Calculated properties

Q: What does HSE06 give for NiTlRbBr6 [P312]?
A: The theoretical direct band gap is 2.61 eV and the theoretical fundamental gap including spin–orbit effects is 2.46 eV.

Q: What does r²SCAN+rVV10 shifted to the HSE06 gap give for SnAgNa2Cl8 [P-1]?
A: The n(0) is 1.95, the electronic dielectric constant is 3.80, the refractive index at a wavelength of 589 nm is 2.05, the Δn (long-wavelength limit) is 0.312, the birefringence value (Δn) at λ = 589 nm is 0.678 and the E_onset (direct absorption, α = 1/μm) is 1.65 eV.

Task: estimate the r²SCAN result for NdLiOSe [P4/nmm].
Answer: volume per atom 18.3 Å^3/atom

Task: estimate the r²SCAN result for Pt2RhGe4 [C2/m].
Answer: lightness (L*) 78, colour parameter a* 0.00, b* 6 and chroma C* 6

Task: estimate the r²SCAN+rVV10 result for PuZnKTe3 [Cmcm].
Answer: spin splitting between the valence band edges 0.67 eV and opposite-spin conduction band edge above the CBM 1.09 eV

Task: estimate the r²SCAN result for Ca2B8O15H2 [P-1].
Answer: elastic stiffness constant C24 0.2 GPa, elastic stiffness constant C25 5.4 GPa, elastic stiffness constant C26 -8.4 GPa, elastic stiffness constant C34 -2.7 GPa, elastic stiffness constant C35 14.6 GPa and elastic stiffness constant C36 -15.8 GPa

Q: What does HSE06 give for UGa2TlBr8 [P2/m]?
A: The theoretical energy band gap is 0.83 eV.

Q: What does r²SCAN give for GaPt3 [P4/mbm]?
A: The DOS at the Fermi level is 0.54 per eV per atom.

Task: estimate the r²SCAN result for Rh3ScNa4O8 [R-3m].
Answer: first-neighbor distance r(Rh–O) 2.06 angstrom, first-neighbor distance r(Sc–O) 2.12 angstrom and first-neighbor distance r(Na–O) 2.34 angstrom

Task: estimate the r²SCAN result for GaNi8P2 [P-1].
Answer: 3p orbital population per P atom (occupied states) 3.8 and centre of gravity of the occupied P 3p states with respect to the Fermi energy -5.85 eV

Task: estimate the HSE06 result for PuSc2Tl3S6 [C2/m].
Answer: theoretical energy band gap 1.76 eV

Q: What does r²SCAN+U give for PuIn2RbI6 [R3]?
A: The first-neighbor distance r(Pu–I) is 3.11 angstrom, the first-neighbor distance r(In–I) is 3.44 angstrom and the first-neighbor distance r(Rb–I) is 3.61 angstrom.

Task: estimate the r²SCAN result for FeCo3 [Imma].
Answer: reflectance dip wavelength 630 nm and reflectance at the dip minimum 50 %

Task: estimate the r²SCAN result for Sn6Au2Pt [P-31m].
Answer: volume per atom 25.2 Å^3/atom

Q: What does r²SCAN give for Hf2NiP2 [P63/mmc]?
A: The reflectivity for light of wavelength 450 nm is 52 %, the reflectivity for light of wavelength 550 nm is 53 %, the reflectivity for light of wavelength 633 nm is 51 % and the reflectivity for light of wavelength 650 nm is 52 %.

Task: estimate the r²SCAN+rVV10 result for In3Se4 [C2/m] (remark: metallic, and in good metals electrons carry most of the heat).
Answer: Pugh's ratio B/G 2.34, longitudinal sound velocity v_L 3.54 km s⁻¹, transverse sound velocity 1.85 km s⁻¹, average sound velocity 2.07 km s⁻¹, T_D 208 K and lower limit of lattice thermal conductivity 0.46 W/(m·K)

Task: estimate the r²SCAN result for ZnBaO2 [Pnma].
Answer: average QTAIM atomic volume of Ba 23.6 Å³, average QTAIM atomic volume of Zn 11.9 Å³ and average QTAIM atomic volume of O 14.9 Å³

Task: estimate the r²SCAN result for FeCo2Ir9 [P4/mmm].
Answer: DOS at the Fermi level 0.83 per eV per atom

Q: What does r²SCAN+rVV10 shifted to the HSE06 gap give for PbSe [Cmcm]?
A: The theoretical onset–gap separation (E_onset − E_gap) is 0.04 eV, the E_onset (direct absorption, α = 10/μm) is 1.84 eV, the optical absorption coefficient for vertical transitions at a wavelength of 589 nm is 19 per μm and the ideal PCE at 0.5 μm absorber thickness (direct transitions only) is 31.6 %.

Task: estimate the r²SCAN result for CrSr2O5 [C2/m].
Answer: ∂E_g/∂p -116 meV/GPa, theoretical slope of E_g versus the natural logarithm of volume 3.79 eV, theoretical V(∂E_g^dir/∂V) 3.29 eV and B 32.6 GPa

Task: estimate the r²SCAN+rVV10 result for Hf2GaTe [Cmcm].
Answer: imaginary part of the interband dielectric function at 3 eV 11 and imaginary part of the interband dielectric function at 5 eV 9.7

Task: estimate the r²SCAN result for the 193Ir Mössbauer spectrum of Ir2Pd3 [R-3m].
Answer: δ(Ir) relative to metallic Ir 0.12 mm/s

Task: estimate the r²SCAN result for Pb2In3RhLa3 [P-62m].
Answer: Re(ε) at 633 nm 2.8 and imaginary part of the dielectric constant at a wavelength of 633 nm 20

Task: estimate the r²SCAN result for AlPd5Te [P4/mmm].
Answer: bulk modulus 142 GPa

Q: What does r²SCAN+rVV10 give for RhPt5Se12 [C2/m]?
A: The bare plasma frequency ω_pl is 1.88 eV, the v_F,rms is 3.77 ×10⁵ m/s, the ρ·λ is 54.4 ×10⁻¹⁶ Ω m², the minimum plasma frequency is 1.33 eV, the plasma frequency along the direction where it is highest is 2.11 eV and the best-axis ρλ is 43.7 ×10⁻¹⁶ Ω m².

Task: estimate the HSE06 result for nevskite (BiSe).
Answer: theoretical energy band gap 0.00 eV

Task: estimate the r²SCAN+rVV10 result for LaSrSe2 [R-3m].
Answer: ρλ along the worst axis 25.5 ×10⁻¹⁶ Ω m²

Q: What does r²SCAN+rVV10 shifted to the HSE06 gap give for FrHgCmSe3 [Cmcm]?
A: The theoretical onset–gap separation (E_onset − E_gap) is 0.08 eV, the E_onset (direct absorption, α = 10/μm) is 3.31 eV, the optical absorption coefficient for vertical transitions at a wavelength of 589 nm is 0.00 per μm and the ideal PCE at 0.5 μm absorber thickness (direct transitions only) is 16.1 %.

Task: estimate the r²SCAN result for ScAgCaS3 [P2_1/m].
Answer: effective mass of electrons 0.60 mₑ

Task: estimate the r²SCAN result for ZnPdCoZr2 [P2_1/m].
Answer: magnetic moment per atom 0.00 Bohr magnetons per atom

Q: What does r²SCAN give for GaIr2Zr2 [C2/c]?
A: The magnitude of C_Q(Ga) is 16.5 MHz and the highest pure quadrupole resonance frequency of gallium is 8.80 MHz.

Q: What does r²SCAN give for Pt4PdW [Pmmm]?
A: The PDOS(E_F) of tungsten 5d orbitals per eV per atom of W is 0.68, the PDOS(E_F) of palladium 4d orbitals per eV per atom of Pd is 0.93 and the PDOS(E_F) of platinum 5d orbitals per eV per atom of Pt is 0.57.